Computed values

rev-vdW-DF2 predicts that the Mo–(CH3)3CN bond scission step Mo((CH3)3CN)2(N(CH3)2)2* → Mo((CH3)3CN)(N(CH3)2)2* + (CH3)3CN* on an Mo(321) surface carrying 7.8 H atoms nm⁻² (supercell area of 1.67 nm²) has a d(Mo–N) at the transition state for the bond being cleaved of 2.80 Å, a ν_imag of the transition state (magnitude, slab frozen) of 45 1/cm, a transition-state net Bader charge of the adsorbate of -1.42 e and a ΔE_ZPE‡ for the forward reaction of -0.02 eV.